Simulation summary

We ran DFT (PBEsol) on a Cl substitutional on Cu in CuBC₄N₄ (space group P4̄3m, no. 215) (1 out of 4) and found that its substitution energy is 3.00 eV. We ran DFT (r2SCAN) on Sr₃Si₂As₄ (001) (space group C2/c, no. 15) (6.2 Å thick film) and found that its surface formation energy is 0.46 J/m^2.